{"compound": "CaPd8Ga4", "space_group": "I4/mmm, no. 139", "method": "r²SCAN", "ħω_p (intraband, unscreened) [eV]": 4.33, "lowest bare plasma energy over all polarisations [eV]": 4.24, "LSPR quality factor −ε′/ε″ (λ = 633 nm)": 0.42, "solar absorptance at zero transmittance [%]": 35, "T_lum (film thickness 10 nm) [%]": 28, "energy width ΔE of the hyperbolic window [eV]": 0.00}
{"compound": "Mo2Rh5Pt", "space_group": "Amm2, no. 38", "method": "r²SCAN", "product of resistivity and electron mean free path along the least favourable axis [×10⁻¹⁶ Ω m²]": 10.9}
{"compound": "C4H12GaNO", "space_group": "P21/c, no. 14", "method": "r²SCAN + spin-orbit coupling", "spin-orbit-induced spin splitting in the valence band [meV]": 0.00, "linear-in-k valence-band spin-splitting parameter [eV Å]": 0.00, "spin-orbit-induced spin splitting in the conduction band [meV]": 0.00, "conduction-band spin-splitting coefficient α [eV Å]": 0.00}
{"compound": "AgClO4·H2O", "space_group": "Pbca, no. 61", "method": "r²SCAN+rVV10", "mean net atomic charge of Ag from Bader analysis [e]": 0.79, "mean net atomic charge of H from Bader analysis [e]": 0.64, "mean net atomic charge of Cl from Bader analysis [e]": 3.27, "mean net atomic charge of O from Bader analysis [e]": -1.07}
{"compound": "Zr2Ag", "space_group": "I4/mmm, no. 139", "method": "r²SCAN", "energy width ΔE of the hyperbolic window [eV]": 0.00, "average imaginary part of the interband relative permittivity (800–2500 nm)": 34}
{"compound": "D022-MgAl3", "space_group": "I4/mmm", "method": "r²SCAN", "nearest-neighbour spacing d(Al–Al) [Å]": 2.90, "shortest Mg–Al distance [Å]": 2.90}
{"compound": "C15H14N2O2S", "space_group": "P-1, no. 2", "method": "r²SCAN+rVV10", "CBM effective mass [m₀]": 11.00}
{"compound": "HgP2", "space_group": "Pna21", "method": "GW (G0W0@r²SCAN)", "calculated minimum vertical gap between the valence and conduction bands [eV]": 1.95, "quasiparticle residue at the top of the valence band": 0.77, "quasiparticle residue at the bottom of the conduction band": 0.78, "calculated fundamental gap including spin–orbit effects [eV]": 1.83, "calculated direct gap Eg,dir with spin-orbit coupling included [eV]": 1.96}